rhombohedral InO₂Rb (R3̄m), carriers: electrons by PBEsol, with HSE06's band energies → relative contribution of acoustic phonons to the resistivity for conduction electrons, to the nearest 5 per cent 0.0 %, n-type density-of-states effective mass from HSE06 bands 0.30 m0
tetragonal RbInSe₂ (rubidium indium diselenide) (I4/mcm), carriers: electrons by PBEsol, with HSE06's band energies → relative contribution of acoustic phonons to the resistivity for conduction electrons, to the nearest 5 per cent 0.0 %, n-type density-of-states effective mass from HSE06 bands 0.25 m0